{"compound": "Y₆Ag₄AlGa", "space_group": "I4/mmm", "method": "SCAN+rVV10", "density of states within about 0.4 eV of the Fermi level [states/eV per atom]": 0.584}
{"compound": "MgZrPtPd", "space_group": "F4̄3m", "system": "Pt_{Zr}⁰, simulation box of 32 atoms", "method": "OFR2", "density of states within about 0.4 eV of the Fermi level [states/eV per atom]": 0.565}
{"compound": "WAl₄", "space_group": "Cm", "system": "Ta_{W} (10-fold site), sublattice concentration 1/6", "method": "r2SCAN+SOC", "density of states within about 0.4 eV of the Fermi level [states/eV per atom]": 0.296}
{"compound": "Co2FeSi", "space_group": "Fm-3m", "system": "Ge substituting for Co, 1 in 16", "method": "PBEsol", "density of states within about 0.4 eV of the Fermi level [states/eV per atom]": 1.040, "spin polarisation near the Fermi level [%]": -63.60, "net spin moment of the cell [μB]": 39.04, "largest spin moment on one atom [μB]": 2.701}
{"compound": "Sr₂Pt₄Zn₃Ga", "space_group": "P4̄m2", "system": "V_{Pt}⁰ (site 1 of 3), simulation box of 30 atoms", "method": "r2SCAN+SOC", "density of states within about 0.4 eV of the Fermi level [states/eV per atom]": 0.351}
{"compound": "Pd2Te2SeS", "space_group": "P21", "method": "r2SCAN", "density of states within about 0.4 eV of the Fermi level [states/eV per atom]": 0.399}
{"compound": "TaCo₂B₄", "space_group": "Immm", "method": "PBEsol", "density of states within about 0.4 eV of the Fermi level [states/eV per atom]": 0.339}
{"compound": "CuGeAsSe", "space_group": "R3m", "system": "Seᵢ⁰, simulation box of 28 atoms", "method": "optB86b-vdW", "density of states within about 0.4 eV of the Fermi level [states/eV per atom]": 0.312}
{"compound": "IrCuAl₂", "space_group": "Cmme", "system": "Sn_{Al} (12-fold site), sublattice concentration 1/24", "method": "PBEsol", "density of states within about 0.4 eV of the Fermi level [states/eV per atom]": 0.144}
{"compound": "NbWV₂O₈", "space_group": "Cm", "method": "r2SCAN", "density of states within about 0.4 eV of the Fermi level [states/eV per atom]": 0.267, "spin polarisation near the Fermi level [%]": 88.36, "largest spin moment on one atom [μB]": 1.720}
{"compound": "RuPdAs", "space_group": "F4̄3m", "system": "Asᵢ⁰, simulation box of 48 atoms", "method": "HSE03", "density of states within about 0.4 eV of the Fermi level [states/eV per atom]": 0.312}
{"compound": "SrPd₃P", "space_group": "C2/m", "system": "Pᵢ⁰, simulation box of 30 atoms", "method": "HSEsol", "density of states within about 0.4 eV of the Fermi level [states/eV per atom]": 0.255}
{"compound": "Zr₄SnSe₅Te₅", "space_group": "P3m1", "system": "Sb_{Te} (site 5 of 5), sublattice concentration 1/15", "method": "rVV10", "density of states within about 0.4 eV of the Fermi level [states/eV per atom]": 0.381}
{"compound": "RhPt₂B", "space_group": "Pmmn", "system": "V_{Pt}⁰, simulation box of 32 atoms", "method": "r2SCAN", "density of states within about 0.4 eV of the Fermi level [states/eV per atom]": 0.651}
{"compound": "ordered Sn₀.₂₅Ge₀.₆₈₇₅Si₀.₀₆₂₅", "space_group": "P3m1", "system": "V_{Sn}⁰ (site 2 of 4), simulation box of 48 atoms", "method": "HSE06", "density of states within about 0.4 eV of the Fermi level [states/eV per atom]": 0.124}
{"compound": "barium ruthenate", "space_group": "Imma", "method": "r2SCAN", "density of states within about 0.4 eV of the Fermi level [states/eV per atom]": 0.303, "spin polarisation near the Fermi level [%]": -40.12, "largest spin moment on one atom [μB]": 1.452}
{"compound": "MoTaS₄", "space_group": "P6̄m2", "method": "HSE06", "density of states within about 0.4 eV of the Fermi level [states/eV per atom]": 0.268}
{"compound": "CaPd₃Au₂", "space_group": "R3̄m", "method": "r2SCAN", "density of states within about 0.4 eV of the Fermi level [states/eV per atom]": 0.483}
{"compound": "Ti8C4N3O", "space_group": "R-3m", "system": "Cl substituting for C (site 1 of 2), 1 in 8", "method": "LDA", "density of states within about 0.4 eV of the Fermi level [states/eV per atom]": 0.374}
{"compound": "MgRu₂Ge₂", "space_group": "I4/mmm", "system": "Ag_{Ru}, sublattice concentration 1/10", "method": "HISS", "density of states within about 0.4 eV of the Fermi level [states/eV per atom]": 0.296}
{"compound": "nickel aluminate", "space_group": "I4₁/amd", "method": "TM", "density of states within about 0.4 eV of the Fermi level [states/eV per atom]": 0.385, "spin polarisation near the Fermi level [%]": -100, "largest spin moment on one atom [μB]": 1.632}
{"compound": "γ-Nb4N3", "space_group": "I4/mmm", "system": "Co substituting for Nb (5-fold site), 1 in 20", "method": "r2SCAN", "density of states within about 0.4 eV of the Fermi level [states/eV per atom]": 0.385, "spin polarisation near the Fermi level [%]": -0.06, "net spin moment of the cell [μB]": 2.187, "largest spin moment on one atom [μB]": 2.014}
{"compound": "Ba2Ag4Ga3Al", "space_group": "C222", "method": "r2SCAN", "density of states within about 0.4 eV of the Fermi level [states/eV per atom]": 0.565}
{"compound": "La₆In₂O", "space_group": "Fm3̄m", "method": "LDA", "density of states within about 0.4 eV of the Fermi level [states/eV per atom]": 1.180}